Calculated properties

crystal	case	method	remark	result
aqueous cleavage of the Ge-O bond of Ge(OH)3-OSiH3 (a cluster model of SiGe's oxide) by NH2OH (by its O)	associative alternative to the lowest reaction path identified, at 1 M etchant with 3 more explicit waters	PBE0-D3(BJ)/SMD//B3LYP-D4	this method missed its lab check	largest free energy barrier at 25 °C measured from the reactants or any preceding minimum 58.4 kJ/mol
oxygen-deficient brookite TiO2 with 1 O vacancy and 2 Ti-site Er per 16 f.u.	most stable of the configurations tested, unstressed, P1 space group	r2SCAN+rVV10	not checked against measurements; the brookite cell's phonons weren't tested	shortest lattice parameter 5.209 angstrom; median of the lattice constants a, b and c 5.529 angstrom; max(a, b, c) 9.403 angstrom; cell volume per formula unit 33.85 Å^3; maximum atomic displacement from ideal positions 0.48 angstrom
am-InGaZnO4	Ga atom (bonded to 4 O; 2.62 Å from the defect) at interstitial H (charge -1; as a hydroxyl; nearest metals Ga at 2.3 Å, In at 2.4 Å, Ga at 2.4 Å, Ga at 2.6 Å and In at 3.0 Å)	HSE06 on r2SCAN geometries	such values missed their lab check; a learned potential made the glass; metals trap two of the electrons, and in HSE06 such forms are almost never as stable as charge +1; includes a lasting rearrangement of the glass	⁷¹Ga C_Q 23.3 MHz
CH2NH2* → CHNH2* + H* on N/Ti-terminated TiN(100)	-	optB88-vdW//rev-vdW-DF2	not checked against measurements	reaction energy E_rxn, non-interacting separate adsorbates 1.24 eV
amorphous In-Ga-Zn-O (In:Ga:Zn = 5:1:3)	Zn atom (bonded to 4 O at 1.92 to 1.99 Å), quenched structure 1, no defects	DFT-r2SCAN	such values missed their lab check; a learned potential made the glass	⁶⁷Zn quadrupolar coupling constant C_Q -18.7 MHz; EFG asymmetry parameter η 0.57
RuO2 on the (0001) surface of ruthenium precovered with 5.9 iodine atoms per nm²	in-plane cell area 1.02 nm²	rev-vdW-DF2	-	shortest adsorbate-surface Ru-Ru bond length 2.48 angstrom; minimum adsorbate–surface O–Ru distance 1.91 angstrom; longest ruthenium-oxygen bond length in the adsorbate 1.90 angstrom
a-Al2O3 (7.2 OH/nm²)	reaction CF3COOH → C2O2F3* + H*, at a gas pressure of 10 Pa, in a 1.11 nm² simulation cell	transition-state theory on rev-vdW-DF2//r2SCAN+rVV10	this method missed its lab check on sticking probabilities; no saddle was found; one patch of a glass that a learned potential made; the slab has a lower form	log10 of the one-way (forward) rate per site in s⁻¹ at 250 °C, with no reverse reaction 4.3
GaN, layered hexagonal, buckling suppressed by constraint, Yb dopant on 8.33% of cation sites	zero stress, one Ga44Yb4N48 special quasirandom structure (SQS)	r2SCAN+rVV10	the same calculation in HSE06 missed its lab check; 4f levels left out	computed band-gap energy (counting any defect levels) 1.79 eV